We ran r2SCAN+rVV10 on a two-dimensional (2D) nanosheet of CaMnCl4 (calcium manganese chloride) (space group P2/m) (2-layer-thick film) and found that its calculated energy gap is 3.30 eV. When intermetallic Ti4Ni3Ag5Al4 (space group P-43m) is calculated with r2SCAN meta-GGA, the density of states within about 0.4 eV of the Fermi energy is 0.478 states/eV per atom and the mixing enthalpy with respect to Fm-3m TiAg2Al and Fm-3m TiNi2Al is 54.92 meV atom⁻¹. When Sr5N2S2 (space group C2/m) is calculated with r2SCAN meta-GGA, the mean S–neighbor distance (7 nearest neighbors) is 3.078 Å. When the point defect Si_Ge in α-germanium(II) selenide (1 of 16 replaced) is calculated with DFT (PBEsol) (remark: doubtful: it includes the strain energy of another functional's geometry), the substitution energy is 0.43 eV. When Ta substituting for Nb in NiNbP2 (space group P63/mmc) (1 in 8) is calculated with DFT (PBEsol), the density of states within about 0.4 eV of the Fermi energy is 0.395 states/eV per atom. We ran DFT (PBEsol) on the point defect Cu_Si in zinc metasilicate (ZnSiO3) (space group Ibam) (1 of 8 replaced) and found that its substitution energy is 9.73 eV. When Fe3AlSi2 (iron aluminum silicide) (space group P4/mmm) is calculated with MACE-MPA-0 (machine-learned potential), the formation energy is -0.48 eV atom⁻¹. When Y6Mn2Al2PS13 (space group P1) is calculated with GW (G0W0 from HSE06) (remark: not the ground state; doubtful), the calculated widest DOS gap near the Fermi level E_F is 1.421 eV and the calculated E_LUMO − E_HOMO is 1.232 eV. We ran r2SCAN meta-GGA on a neutral Li vacancy in LiBr (space group F-43m) (54-atom cell) and found that its total spin moment m_s of the cell is 1 μB and its largest on-site spin moment is 0.149 μB. When the (10-10) surface of TiNb2C (titanium niobium carbide) (space group P63/mmc) (5.3-Å-thick slab) is calculated with r2SCAN meta-GGA, the average nearest-neighbor distance is 2.244 Å, the separation of the film's two opposite outermost atomic planes is 5.490 Å and the smallest interatomic separation is 2.127 Å. We ran r2SCAN meta-GGA on the point defect Cs_Ba in BaMgSiS4 (space group P21/m) (1 of 4 replaced) and found that its unit-cell edge length a is 6.099 Å, its unit cell dimension b is 6.760 Å, its length of lattice vector c is 8.708 Å, its average bond length at the dopant site (13 nearest neighbors) is 3.665 Å and its ΔV/V (per-atom volumes) is 3.535 %. We ran HSE06 hybrid DFT on the point defect Si_Ir in D019 MoIr3 (1 of 18 replaced) and found that its density of states within about 0.4 eV of the Fermi energy is 0.499 states/eV per atom.